Relaxed structures from a DFT study of Mn on B's site in BAs (F-43m)

They can include metastable forms and reference structures, such as a clean host or a free molecule. Learned potentials proposed many of the starting structures, and made any amorphous part.

A periodic cell (As128B127Mn, charge +1, net moment 3 μB), relaxed in HSE06:
256
Lattice="-9.5425 9.5425 9.5425 9.5425 -9.5425 9.5425 9.5425 9.5425 -9.5425" pbc="T T T"
B 7.169 9.527 -7.152
As 5.964 8.343 -5.964
B 7.155 7.154 -4.774
B 4.774 9.531 -4.765
As 3.578 3.58 -3.578
As 5.954 5.964 -3.588
As 10.733 5.968 -3.587
As 3.577 8.34 -3.571
As 8.345 8.355 -3.589
As 5.962 10.734 -3.577
As 3.575 13.109 -3.558
B 4.77 2.388 -2.383
B 2.386 4.77 -2.384
B 7.14 4.77 -2.406
B 11.928 4.774 -2.396
B 4.77 7.151 -2.385
B 9.54 7.167 -2.401
B 7.156 9.543 -2.387
B 4.774 11.922 -2.374
B 2.385 14.31 -2.375
B 2.387 9.505 -2.348
As 3.58 1.201 -1.185
As 8.352 1.195 -1.191
As 1.193 3.579 -1.191
As 5.965 3.58 -1.193
As 10.734 3.583 -1.207
As 3.578 5.961 -1.19
As 8.321 5.973 -1.228
As 1.192 8.328 -1.171
As 5.959 8.352 -1.196
As 3.577 10.728 -1.183
As 1.19 13.117 -1.185
B -0.001 0.001 0.003
B 4.77 0.002 0.002
B 2.384 2.39 0.004
B 7.161 2.388 0.002
B 11.913 2.354 -0.032
B 0 4.771 0.001
B 4.772 4.77 0.001
B 9.507 4.777 -0.047
B 2.386 7.144 0.012
B 7.151 7.161 -0.004
B 0.001 9.538 0.005
B 4.77 9.541 0.005
B 2.385 11.926 0.005
B -0.001 14.314 0.003
As 10.624 6.155 1.001
As 13.263 3.444 1.058
As 3.578 -1.192 1.194
As 1.193 1.194 1.194
As 5.965 1.193 1.195
As 10.734 1.179 1.198
As 15.531 1.163 1.188
As -1.191 3.577 1.192
As 3.58 3.58 1.194
As 8.356 3.585 1.199
As 1.193 5.959 1.198
As 5.964 5.965 1.192
As -1.191 8.35 1.195
As 3.578 8.346 1.196
As 8.321 8.384 1.184
As 1.193 10.733 1.196
As 5.954 10.745 1.193
As -1.193 13.122 1.195
As 3.575 13.122 1.194
As 1.193 15.506 1.194
As -1.187 17.885 1.192
B 2.386 0.002 2.385
B 7.14 -0.019 2.384
B 11.928 -0.01 2.389
B 9.509 2.341 2.391
B 14.341 2.348 2.401
B 0 2.387 2.385
B 4.772 2.387 2.385
B -2.384 4.771 2.386
B 2.385 4.771 2.386
B 7.156 4.771 2.386
Mn 11.847 4.771 2.385
B 0 7.156 2.386
B 4.772 7.156 2.387
B 9.508 7.203 2.38
B 2.386 9.541 2.386
B -2.373 9.558 2.38
B 7.14 9.562 2.387
B 0.003 11.931 2.384
B 4.766 11.933 2.387
B -2.386 14.314 2.386
B 2.384 14.314 2.386
B 0.003 16.696 2.387
As 1.193 -1.191 3.575
As 5.955 -1.202 3.578
As 10.733 -1.201 3.583
As -1.191 1.192 3.576
As 3.579 1.196 3.575
As 8.322 1.159 3.587
As 13.117 1.173 3.59
As -3.569 3.577 3.58
As 1.193 3.584 3.573
As 5.964 3.578 3.579
As -1.191 5.965 3.579
As 3.58 5.962 3.577
As 8.356 5.958 3.572
As 1.193 8.348 3.578
As 5.965 8.349 3.576
As -3.555 8.379 3.583
As -1.187 10.742 3.579
As 3.578 10.734 3.577
As 1.193 13.122 3.577
As -1.193 15.506 3.577
As 3.575 15.505 3.577
As 10.625 3.389 3.77
B 2.385 -2.383 4.767
B 7.156 -2.389 4.768
B 11.928 -2.39 4.774
B 0.001 0.004 4.766
B 4.771 0.001 4.766
B 9.54 -0.015 4.781
B -2.383 2.383 4.774
B 2.386 2.398 4.759
B 7.151 2.382 4.775
B -4.744 4.756 4.809
B 0 4.772 4.77
B 4.772 4.772 4.77
B 9.507 4.766 4.818
B -2.384 7.157 4.772
B 2.384 7.152 4.767
B 7.161 7.155 4.769
B -0.001 9.542 4.768
B 4.77 9.54 4.769
B -4.772 9.55 4.772
B -2.386 11.929 4.768
B 2.385 11.926 4.768
B -0.001 14.313 4.768
B 11.929 2.298 4.859
As 1.192 1.215 5.942
As 5.964 -3.578 5.957
As 10.735 -3.581 5.966
As 3.577 -1.185 5.954
As 8.345 -1.203 5.97
As 10.732 1.132 6.025
As 5.959 1.19 5.967
As -1.191 3.581 5.964
As 3.578 3.582 5.961
As 8.321 3.57 5.999
As -3.554 5.969 5.994
As 1.193 5.963 5.963
As 5.965 5.962 5.964
As 10.734 5.959 5.978
As 3.58 8.341 5.956
As 8.352 8.348 5.962
As -5.959 8.377 5.992
As -1.19 8.352 5.967
As -3.576 10.741 5.968
As 1.192 10.733 5.959
As 5.967 10.732 5.958
As -1.195 13.122 5.959
As 3.578 13.121 5.957
B 7.17 -4.766 7.141
B 4.774 -2.38 7.146
B 2.387 0.038 7.119
B 2.379 9.527 7.141
B 4.77 11.927 7.149
B 9.542 -7.154 7.158
B 9.544 -2.391 7.161
B 7.156 -0.001 7.158
B 0.001 2.391 7.153
B 4.771 2.391 7.156
B 9.54 2.376 7.172
B -2.373 4.766 7.173
B 2.386 4.772 7.155
B 7.14 4.773 7.177
B -4.772 7.158 7.165
B -0.001 7.153 7.156
B 4.77 7.155 7.155
B 9.54 7.159 7.163
B -2.386 9.543 7.157
B 7.156 9.542 7.156
B -7.164 9.558 7.172
B -0.002 11.926 7.15
As 5.989 -5.969 8.319
As 3.575 -3.567 8.329
As 8.351 -3.581 8.349
As 5.962 -1.192 8.349
As 1.19 -1.132 8.289
As -1.198 1.203 8.344
As 3.577 1.202 8.342
As 1.193 3.581 8.348
As 3.578 5.963 8.349
As 1.192 8.345 8.348
As 5.967 8.344 8.346
As 3.584 10.708 8.322
As 8.345 1.187 8.36
As -3.578 3.578 8.356
As 5.954 3.579 8.36
As -5.965 5.964 8.357
As -1.186 5.965 8.357
As 8.347 5.962 8.355
As -8.35 8.352 8.355
As -3.576 8.353 8.356
B 7.158 -7.157 9.542
B 4.799 -4.756 9.505
B 7.159 -2.383 9.54
B 2.386 -2.298 9.454
B -0.003 0.015 9.532
B 4.774 0.011 9.536
B -2.387 2.389 9.545
B 2.385 2.39 9.54
B 7.155 2.388 9.546
B -4.772 4.771 9.546
B 0.003 4.77 9.546
B 4.766 4.772 9.548
B -7.158 7.159 9.546
B -2.386 7.154 9.544
B 2.385 7.154 9.541
B 7.156 7.156 9.546
B -0.002 9.536 9.541
B 4.77 9.535 9.541
As 5.973 -3.577 10.733
As 3.574 -1.173 10.724
As 1.19 1.201 10.731
As 5.964 1.199 10.735
As -1.193 3.58 10.736
As 3.575 3.58 10.737
As -3.58 5.963 10.737
As 1.193 5.963 10.736
As 5.963 5.962 10.736
As -1.195 8.345 10.737
As 3.578 8.343 10.735
B 4.797 -2.349 11.913
B 2.385 0.01 11.925
B -0.001 2.389 11.928
B 4.77 2.389 11.928
B -2.386 4.771 11.928
B 2.384 4.771 11.928
B -4.777 7.152 11.927
B -0.001 7.154 11.928
B 4.77 7.154 11.928
As 1.191 -1.179 13.116
As -1.195 1.197 13.119
As 3.578 1.199 13.121
As -3.58 3.579 13.119
As 1.193 3.579 13.12
As 5.963 3.58 13.12
As -1.193 5.962 13.12
As 3.575 5.963 13.119
As 3.72 -3.445 13.256
B 2.37 -2.354 14.346
B -0.002 0.006 14.316
B -2.386 2.389 14.312
B 2.385 2.389 14.315
B -4.772 4.771 14.31
B 0.003 4.772 14.311
B 4.765 4.77 14.309
As 1.192 1.198 15.509
As -1.186 3.578 15.499
As -1.19 1.19 17.889

A periodic cell (As128B127Mn, net moment 4 μB), relaxed in HSE06:
256
Lattice="-9.5425 9.5425 9.5425 9.5425 -9.5425 9.5425 9.5425 9.5425 -9.5425" pbc="T T T"
B 7.19 9.51 -7.157
As 8.352 5.962 -5.963
As 5.968 8.344 -5.965
B 9.543 4.772 -4.769
B 7.156 7.154 -4.773
B 4.771 9.537 -4.772
As 3.578 3.58 -3.579
As 8.351 3.581 -3.575
As 13.122 3.578 -3.577
As 5.956 5.964 -3.585
As 10.734 5.966 -3.577
As 3.576 8.345 -3.576
As 8.346 8.353 -3.583
As 5.962 10.736 -3.582
B 4.77 2.388 -2.385
B 9.547 2.391 -2.378
B 2.386 4.771 -2.386
B 7.141 4.773 -2.398
B 11.93 4.774 -2.384
B 4.768 7.155 -2.387
B 9.539 7.164 -2.391
B 2.383 9.514 -2.359
B 7.154 9.545 -2.388
B 4.769 11.928 -2.387
As 3.579 1.198 -1.189
As 8.353 1.197 -1.187
As 1.195 3.579 -1.193
As 5.963 3.58 -1.192
As 10.744 3.588 -1.182
As 3.578 5.963 -1.191
As 8.324 5.971 -1.212
As 1.193 8.334 -1.177
As 5.956 8.354 -1.197
As 3.574 10.733 -1.192
As 3.577 15.506 -1.195
B 4.769 0 -0.001
B 9.544 0.001 0.004
B 2.385 2.388 0.002
B 7.157 2.388 0.004
B 11.94 2.357 -0.02
B 0.003 4.771 0
B 4.77 4.771 0
B 9.512 4.784 -0.02
B 2.385 7.148 0.009
B 7.145 7.166 -0.002
B 0.003 9.541 0.003
B 4.766 9.547 0.001
B 2.384 11.929 0
B 0 14.313 0
As 13.325 3.44 1.072
As 10.595 6.169 1.071
As 8.346 -1.195 1.194
As 15.558 1.142 1.192
As 1.195 1.191 1.192
As 5.961 1.19 1.194
As 10.737 1.193 1.204
As -1.187 3.575 1.19
As 3.578 3.579 1.193
As 8.349 3.581 1.204
As 1.194 5.961 1.196
As 5.96 5.966 1.193
As -1.187 8.353 1.193
As 3.576 8.35 1.194
As 8.298 8.402 1.192
As 1.194 10.737 1.193
As 5.944 10.755 1.192
As -1.192 13.123 1.193
As 3.573 13.126 1.192
As 1.197 15.502 1.192
As -1.174 17.873 1.192
Mn 11.881 4.726 2.345
B 9.54 -2.387 2.385
B 2.386 -0.001 2.385
B 7.13 -0.026 2.387
B 11.929 -0.006 2.388
B 9.488 2.332 2.403
B 14.387 2.314 2.38
B 0.003 2.384 2.384
B 4.769 2.384 2.385
B -2.377 4.77 2.383
B 2.385 4.771 2.385
B 7.15 4.773 2.388
B 0.003 7.158 2.386
B 4.768 7.159 2.386
B 9.469 7.231 2.38
B 2.385 9.544 2.386
B -2.366 9.563 2.382
B 7.123 9.576 2.385
B 0.006 11.935 2.386
B 4.76 11.94 2.386
B -2.385 14.314 2.386
B 2.384 14.313 2.386
B 0.011 16.689 2.386
As 1.195 -1.195 3.578
As 5.948 -1.208 3.579
As 10.733 -1.196 3.58
As -1.186 1.187 3.576
As 3.577 1.193 3.577
As 8.309 1.153 3.583
As 13.121 1.186 3.579
As -3.563 3.568 3.572
As 1.194 3.582 3.574
As 5.96 3.577 3.58
As -1.188 5.965 3.578
As 3.578 5.963 3.576
As 8.342 5.965 3.578
As -3.546 8.383 3.576
As 1.194 8.351 3.579
As 5.958 8.355 3.577
As -1.182 10.747 3.58
As 3.576 10.739 3.579
As -3.578 13.123 3.579
As 1.194 13.123 3.58
As 3.574 15.503 3.579
As 10.582 3.425 3.751
B 4.77 -4.771 4.772
B 2.385 -2.386 4.772
B 7.152 -2.39 4.77
B 11.928 -2.387 4.771
B 0.004 0.001 4.769
B 4.766 -0.004 4.77
B 9.535 -0.013 4.778
B 11.913 2.321 4.828
B -2.378 2.382 4.771
B 2.385 2.394 4.762
B 7.143 2.379 4.778
B -4.748 4.759 4.784
B 0.002 4.773 4.77
B 4.769 4.772 4.771
B 9.477 4.757 4.828
B -2.38 7.16 4.769
B 2.385 7.154 4.767
B 7.151 7.158 4.77
B -4.769 9.549 4.769
B 0.003 9.547 4.772
B 4.768 9.543 4.77
B -2.383 11.931 4.772
B 2.385 11.93 4.773
As 1.193 1.209 5.949
As 5.965 -3.581 5.963
As 10.737 -3.579 5.963
As 3.575 -1.191 5.963
As 8.344 -1.201 5.968
As 10.732 1.147 6.005
As 5.955 1.188 5.968
As -1.189 3.58 5.963
As 3.577 3.581 5.963
As 8.303 3.576 6.005
As 13.111 3.572 5.964
As -3.559 5.965 5.978
As 1.193 5.965 5.964
As 5.959 5.963 5.967
As 10.728 5.955 5.963
As 3.578 8.343 5.957
As 8.35 8.348 5.961
As -5.964 8.369 5.978
As -1.189 8.354 5.967
As -3.575 10.74 5.967
As 1.195 10.737 5.968
As 5.966 10.733 5.959
B 7.185 -4.772 7.131
B 2.384 0.029 7.131
B 2.386 9.528 7.145
B 9.547 -7.155 7.154
B 4.77 -2.386 7.158
B 9.545 -2.389 7.159
B 7.154 -0.002 7.159
B 0.001 2.391 7.154
B 4.767 2.389 7.159
B 9.535 2.379 7.165
B -2.375 4.769 7.165
B 2.385 4.773 7.157
B 7.127 4.769 7.184
B 11.925 4.769 7.156
B -4.773 7.156 7.155
B 0.001 7.157 7.158
B 4.769 7.155 7.155
B 9.542 7.155 7.155
B -2.384 9.545 7.159
B 7.159 9.54 7.155
B -7.16 9.553 7.165
B 4.777 11.926 7.151
As 6.01 -5.965 8.309
As 8.356 -3.581 8.346
As 1.191 -1.146 8.309
As -1.199 1.203 8.345
As 3.575 1.2 8.346
As -3.581 3.58 8.349
As 1.192 3.581 8.349
As 10.732 3.576 8.35
As -8.349 8.348 8.349
As 5.968 8.342 8.346
As 3.584 10.712 8.331
As 3.578 -3.578 8.352
As 5.963 -1.193 8.351
As 8.345 1.189 8.356
As 5.947 3.58 8.365
As -1.189 5.965 8.354
As 3.576 5.964 8.351
As 8.346 5.96 8.351
As 1.193 8.35 8.351
As -3.578 8.351 8.35
B 7.17 -7.165 9.537
B 4.837 -4.778 9.488
B 7.166 -2.382 9.54
B 2.378 -2.319 9.488
B -0.009 0.014 9.537
B 4.774 0.01 9.54
B -2.391 2.392 9.542
B 2.384 2.389 9.542
B 7.155 2.389 9.545
B -4.773 4.772 9.541
B 0.001 4.772 9.544
B -7.157 7.155 9.541
B -2.387 7.155 9.542
B 2.385 7.156 9.543
B 7.161 7.153 9.543
B -9.537 9.538 9.542
B 4.779 9.531 9.541
B 4.762 4.772 9.552
As 5.981 -3.578 10.727
As 3.578 -1.175 10.727
As 1.188 1.2 10.732
As 5.967 1.2 10.736
As -1.195 3.581 10.734
As 3.574 3.58 10.739
As -3.581 5.963 10.735
As 1.192 5.965 10.736
As 5.964 5.963 10.737
As -5.966 8.348 10.735
As 3.58 8.347 10.735
B 4.816 -2.341 11.912
B 2.384 0.009 11.926
B -0.002 2.39 11.927
B 4.772 2.389 11.929
B -2.388 4.772 11.927
B 2.384 4.772 11.927
B -4.781 7.148 11.928
B 4.772 7.155 11.928
As 1.182 -1.177 13.114
As -1.2 1.2 13.118
As 3.579 1.198 13.12
As -3.582 3.581 13.121
As 1.195 3.58 13.117
As -1.194 5.963 13.12
As 3.576 5.964 13.119
As 3.714 -3.444 13.214
B 2.372 -2.363 14.326
B -0.004 0.008 14.314
B -2.385 2.39 14.312
B 2.386 2.388 14.313
B 0.008 4.772 14.305
B 4.767 4.772 14.309
As 1.193 1.197 15.506
As -1.178 3.579 15.491
As -1.184 1.188 17.887

A periodic cell (As128B127Mn, net moment 4 μB), relaxed in HSE06:
256
Lattice="-9.5425 9.5425 9.5425 9.5425 -9.5425 9.5425 9.5425 9.5425 -9.5425" pbc="T T T"
B 7.192 9.506 -7.156
As 8.354 5.961 -5.962
As 5.971 8.341 -5.965
As 10.738 8.345 -5.962
B 9.545 4.772 -4.767
B 14.31 4.771 -4.767
B 7.158 7.152 -4.77
B 11.927 7.154 -4.767
B 4.774 9.533 -4.771
As 3.577 3.58 -3.579
As 8.351 3.582 -3.573
As 13.121 3.578 -3.572
As 5.955 5.963 -3.586
As 10.734 5.964 -3.572
As 3.577 8.344 -3.578
As 8.348 8.351 -3.579
As 5.963 10.736 -3.583
B 4.769 2.389 -2.384
B 9.546 2.39 -2.375
B 14.316 2.383 -2.384
B 2.385 4.771 -2.385
B 7.138 4.772 -2.398
B 11.927 4.771 -2.377
B 4.767 7.155 -2.387
B 9.539 7.16 -2.384
B 2.384 9.524 -2.372
B 7.154 9.545 -2.387
B 4.767 11.932 -2.396
As 3.577 1.202 -1.185
As 8.35 1.194 -1.187
As 1.194 3.579 -1.192
As 5.958 3.58 -1.193
As 10.74 3.584 -1.177
As 3.576 5.963 -1.192
As 8.317 5.968 -1.213
As 13.115 5.959 -1.177
As 1.193 8.341 -1.185
As 5.954 8.355 -1.197
As 3.574 10.738 -1.198
B 11.934 2.342 -0.02
B 2.385 2.389 0.005
B 7.147 2.382 0.001
B 0.003 4.771 0.001
B 4.767 4.772 0.001
B 9.498 4.778 -0.02
B 2.385 7.153 0.005
B 7.142 7.167 -0.001
B 0.004 9.544 0
B 4.764 9.55 -0.002
B 2.384 11.931 -0.004
B 4.768 14.314 -0.004
B 2.386 16.697 -0.004
As 13.292 3.406 1.095
As 10.562 6.136 1.094
As 15.561 1.138 1.193
As 1.195 1.189 1.192
As 5.955 1.185 1.194
As 10.729 1.176 1.197
As -1.186 3.575 1.192
As 3.576 3.579 1.195
As 8.333 3.572 1.197
As 1.194 5.963 1.195
As 5.956 5.967 1.192
As -1.185 8.357 1.194
As 3.575 8.353 1.192
As 8.294 8.405 1.193
As 1.195 10.74 1.192
As 5.942 10.757 1.192
As -1.189 13.124 1.192
As 3.572 13.126 1.191
As 1.198 15.501 1.191
As -1.172 17.871 1.192
B 2.385 -0.004 2.386
B 7.12 -0.036 2.385
B 11.927 -0.011 2.386
B 9.462 2.306 2.386
B 14.393 2.306 2.386
B 0.004 2.382 2.386
B 4.766 2.382 2.386
B -2.375 4.771 2.386
B 2.385 4.771 2.386
B 7.145 4.771 2.386
Mn 11.928 4.772 2.386
B 0.004 7.16 2.386
B 4.766 7.16 2.386
B 9.462 7.237 2.386
B 2.385 9.546 2.386
B -2.35 9.579 2.385
B 7.12 9.579 2.387
B 0.012 11.941 2.386
B 4.758 11.941 2.386
B -2.382 14.314 2.386
B 2.385 14.314 2.386
B 0.012 16.687 2.386
As 8.346 -3.581 3.579
As 5.942 -1.214 3.58
As 10.731 -1.2 3.579
As 8.294 1.138 3.579
As -1.185 1.185 3.578
As 3.575 1.189 3.579
As 13.126 1.176 3.575
As -3.563 3.572 3.575
As 1.194 3.579 3.576
As 5.956 3.575 3.579
As -1.186 5.967 3.579
As 3.576 5.963 3.576
As 8.333 5.97 3.575
As -3.524 8.405 3.579
As 1.195 8.353 3.579
As 5.955 8.357 3.578
As 3.575 10.74 3.58
As -1.172 10.757 3.58
As -3.576 13.124 3.579
As 1.198 13.126 3.581
As 5.959 13.124 3.58
As 3.572 15.501 3.581
As 10.563 3.406 3.677
B 7.149 -2.392 4.774
B 11.927 -2.389 4.771
B 0.004 -0.002 4.772
B 4.764 -0.007 4.774
B 9.532 -0.014 4.772
B 11.921 2.342 4.792
B -2.377 2.382 4.771
B 2.385 2.389 4.767
B 7.142 2.376 4.772
B -4.728 4.778 4.792
B 0.003 4.772 4.771
B 4.767 4.771 4.771
B 9.499 4.764 4.792
B -2.372 7.167 4.772
B 2.385 7.153 4.767
B 7.147 7.16 4.771
B 0.006 9.55 4.774
B 4.766 9.544 4.772
B -4.762 9.557 4.772
B -2.379 11.935 4.774
B 2.386 11.931 4.776
As 13.115 3.584 5.948
As 10.74 5.958 5.948
As 5.961 -3.582 5.97
As 10.735 -3.58 5.964
As 3.574 -1.195 5.97
As 8.343 -1.202 5.968
As 1.193 1.202 5.957
As 5.954 1.187 5.968
As 10.731 1.161 5.984
As -1.188 3.58 5.965
As 3.576 3.579 5.964
As 8.317 3.575 5.984
As -3.547 5.968 5.985
As 1.194 5.963 5.964
As 5.958 5.963 5.965
As 3.577 8.341 5.957
As 8.35 8.349 5.959
As -5.961 8.382 5.984
As -1.184 8.355 5.968
As -3.573 10.745 5.968
As 1.196 10.738 5.97
As 5.965 10.734 5.963
B 7.175 -4.772 7.144
B 2.384 0.018 7.144
B 11.927 4.771 7.149
B 9.546 7.153 7.147
B 2.386 9.524 7.144
B 9.545 -7.155 7.156
B 4.766 -2.39 7.168
B 9.544 -2.389 7.159
B 7.154 -0.003 7.159
B 0.001 2.389 7.156
B 4.767 2.387 7.159
B 9.539 2.383 7.156
B -2.368 4.772 7.17
B 2.385 4.771 7.157
B 7.138 4.771 7.17
B -4.769 7.16 7.156
B 0.003 7.155 7.159
B 4.769 7.153 7.156
B -2.384 9.545 7.159
B 7.159 9.54 7.155
B -7.157 9.561 7.17
As 5.995 -5.968 8.33
As 8.354 -3.58 8.35
As 1.188 -1.161 8.33
As -1.199 1.202 8.346
As 3.577 1.198 8.35
As -3.581 3.582 8.345
As 10.734 3.578 8.344
As -5.964 5.964 8.344
As 8.351 5.96 8.345
As 1.193 8.344 8.35
As 5.969 8.34 8.346
As 3.582 10.703 8.33
As 5.963 -1.194 8.355
As 8.348 1.191 8.351
As 1.193 3.58 8.351
As 5.955 3.579 8.357
As -1.185 5.963 8.358
As 3.577 5.962 8.351
As -3.578 8.351 8.351
B 7.17 -7.167 9.542
B 4.814 -4.778 9.523
B 7.166 -2.383 9.543
B 2.378 -2.342 9.522
B -0.01 0.014 9.542
B 4.774 0.009 9.543
B -2.393 2.392 9.541
B 2.385 2.389 9.543
B 7.158 2.39 9.542
B 0.003 4.771 9.547
B 4.767 4.771 9.547
B 9.545 4.771 9.538
B -2.388 7.152 9.542
B 2.385 7.153 9.543
B 7.163 7.15 9.541
B -9.537 9.535 9.541
B -4.777 9.541 9.542
B -0.004 9.533 9.543
B 4.78 9.528 9.542
As 5.98 -3.572 10.739
As 3.584 -1.177 10.739
As 1.189 1.2 10.735
As 5.971 1.202 10.737
As -1.197 3.581 10.735
As 3.577 3.58 10.738
As -3.584 5.961 10.734
As 1.193 5.962 10.738
As 5.967 5.961 10.735
As -5.968 8.345 10.734
As -1.201 8.341 10.737
As 3.581 8.342 10.735
B 4.85 -2.306 11.929
B 2.385 0.011 11.928
B -0.004 2.39 11.928
B 4.774 2.39 11.929
B -2.39 4.771 11.928
B 2.385 4.771 11.928
B -4.785 7.144 11.928
B -0.004 7.152 11.929
B 4.774 7.152 11.928
As 1.186 -1.177 13.118
As -1.201 1.202 13.12
As 3.581 1.2 13.122
As 1.193 3.58 13.119
As 3.577 5.962 13.119
As 3.75 -3.406 13.22
B 2.392 -2.342 14.334
B -0.004 0.009 14.314
B -2.388 2.39 14.315
B 2.385 2.389 14.313
B 0.003 4.771 14.309
B 4.767 4.771 14.309
As 1.193 1.198 15.507
As -1.185 3.579 15.499
As 1.196 -1.195 17.887
As -1.184 1.187 17.888
